Within DFT-r2SCAN, CrNi$_2$Pd$_6$ (Fmmm) is found to have a μ_Cr of 3.05 μ_B and a μ_Ni of -0.96 μ_B. CeLuCu$_2$O$_2$Te$_2$ (P4mm) was studied in DFT-r2SCAN, where its μ_Ce equals 0.90 μ_B. Sc$_2$TaCo$_3$ (Cmmm) was studied in DFT-r2SCAN, where its μ_Sc equals -0.26 μ_B and its μ_Ta equals -0.22 μ_B. CoMn$_2$Se$_4$ (C2/m) was studied in DFT-r2SCAN, where its μ_Co equals 1.30 μ_B and its μ_Mn equals 3.91 μ_B. ScNiPdPt (Pmmm) was studied in DFT-r2SCAN, where its μ_Sc equals -0.06 μ_B, its μ_Ni equals 0.54 μ_B, its μ_Pd equals 0.09 μ_B and its μ_Pt equals 0.09 μ_B. Within DFT-r2SCAN, Cs$_2$TcOF$_5$ (I4mm) is found to have a μ_Tc of 0.92 μ_B and a μ_O of 0.09 μ_B. Within r2SCAN+U, Li$_2$CeLuF$_8$ (I-4) is found to have a μ_Ce of 0.94 μ_B. Within DFT-r2SCAN, Sr$_4$CaMn$_2$O$_6$S$_2$ (P-4m2) is found to have a μ_Mn of 3.24 μ_B. Within DFT-r2SCAN, EuTc(PO$_4$)$_2$ (C2/m) is found to have a μ_Eu of 6.52 μ_B and a μ_Tc of -1.52 μ_B. Y$_3$Sc$_3$IrTe$_2$ (P-62m) was studied in DFT-r2SCAN, where its μ_Y equals 0.07 μ_B, its μ_Sc equals 0.11 μ_B and its μ_Ir equals 0.06 μ_B. Within DFT-r2SCAN, CuCr2S4 (Pnma) is found to have a μ_Cu of -0.22 μ_B. Within r2SCAN+U, tetragonal spinel iron chromite is found to have a μ_Fe of -3.32 μ_B and a μ_Cr of 2.45 μ_B. FrEuO2 (P63/mmc) was studied in DFT-r2SCAN, where its μ_Eu equals 6.04 μ_B and its μ_O equals -0.11 μ_B. Within r2SCAN+rVV10, Ta$_2$VSe$_4$S$_2$ (R3m) is found to have a μ_V of 1.12 μ_B. Mn4Co3Rh (I4/mmm) was studied in DFT-r2SCAN, where its μ_Mn equals 3.19 μ_B and its μ_Rh equals 0.30 μ_B. Cs$_2$NaUBr$_6$ (Fm-3m) was studied in r2SCAN+U, where its μ_U equals 2.77 μ_B. Cs$_3$Rb$_2$UO$_6$ (C2/m) was studied in DFT-r2SCAN, where its μ_U equals 0.05 μ_B. Na$_2$Fe(PO$_4$)F (Pbcn) was studied in r2SCAN+U, where its μ_Fe equals 3.44 μ_B. SrCu(SeO$_4$)$_2$ (P-1) was studied in r2SCAN+U, where its μ_Cu equals 0.77 μ_B. Within DFT-r2SCAN, Na2CeCuF8 (P-1) is found to have a μ_Cu of 0.75 μ_B. Cu$_3$GeCl$_2$F$_6$ (C2/m) was studied in r2SCAN+U, where its μ_Cl equals 0.05 μ_B. FePd$_9$Ag$_2$ (P4/mmm) was studied in DFT-r2SCAN, where its μ_Fe equals 3.58 μ_B. Within DFT-r2SCAN, Ni$_2$IrCu (Cmmm) is found to have a μ_Ni of 0.51 μ_B, a μ_Ir of 0.33 μ_B and a μ_Cu of 0.04 μ_B. Within r2SCAN+U, CsW$_2$O$_6$ (I4$_1$/amd) is found to have a μ_W of 0.26 μ_B.